Simulation summary

Task: estimate the r²SCAN result for rhombohedral Sc4Ra3O9 [R-3m].
Answer: depth of the electron polaron state below the conduction band minimum 0.91 eV, energy gain on self-trapping of an excess electron 0.15 eV and depth of the self-trapped electron level on Sc 0.91 eV

Q: What does r²SCAN give for tetragonal HfSiO4 [I41/amd]?
A: The depth of the electron polaron state below the conduction band minimum is 1.33 eV, the energy gain on self-trapping of an excess electron is 0.55 eV and the E_ST (electron localised on a metal or metalloid) is 0.55 eV.

Q: What does r²SCAN give for Hf3SnO8 [P2]?
A: The depth of the electron polaron state below the conduction band minimum is 1.91 eV, the energy gain on self-trapping of an excess electron is 0.55 eV and the depth of the self-trapped electron level on Hf is 0.00 eV.

Q: What does r²SCAN give for orthorhombic VTlO3 [Pbcm]?
A: The depth of the electron polaron state below the conduction band minimum is 1.50 eV and the energy gain on self-trapping of an excess electron is 0.59 eV.

Q: What does r²SCAN give for double perovskite Sr2AlTaO6 [Fm-3m]?
A: The depth of the electron polaron state below the conduction band minimum is 1.37 eV, the energy gain on self-trapping of an excess electron is 0.38 eV and the depth of the self-trapped electron level on Ta is 1.37 eV.

Task: estimate the r²SCAN result for tetragonal TiPbO4 [I41md].
Answer: depth of the electron polaron state below the conduction band minimum 0.87 eV, energy gain on self-trapping of an excess electron 0.02 eV and E_ST (electron localised on a metal or metalloid) 0.02 eV

Task: estimate the r²SCAN result for LaYO2(O2) [Cm].
Answer: depth of the electron polaron state below the conduction band minimum 4.33 eV and energy gain on self-trapping of an excess electron 2.80 eV

Q: What does r²SCAN give for LiSi2N3 [Cmc21]?
A: The depth of the electron polaron state below the conduction band minimum is 2.78 eV, the energy gain on self-trapping of an excess electron is 0.60 eV and the E_ST (electron localised on a metal or metalloid) is 0.00 eV.

Q: What does r²SCAN give for orthorhombic TiRb2O3 [Cmce]?
A: The depth of the electron polaron state below the conduction band minimum is 1.69 eV, the energy gain on self-trapping of an excess electron is 0.60 eV and the E_ST (electron localised on a metal or metalloid) is 0.60 eV.

Task: estimate the r²SCAN result for zircon-type VScO4 [I41/amd].
Answer: depth of the electron polaron state below the conduction band minimum 1.03 eV and energy gain on self-trapping of an excess electron 0.17 eV

Q: What does r²SCAN+rVV10 give for hexagonal ReNa2O3 [P63/mcm]?
A: The depth of the electron polaron state below the conduction band minimum is 1.46 eV, the energy gain on self-trapping of an excess electron is 0.32 eV and the depth of the self-trapped electron level on Re is 1.46 eV.

Q: What does r²SCAN give for monoclinic BiLaCaSrO6 [Pc]?
A: The depth of the electron polaron state below the conduction band minimum is 1.97 eV, the energy gain on self-trapping of an excess electron is 0.84 eV and the depth of the self-trapped electron level on Bi is 1.97 eV.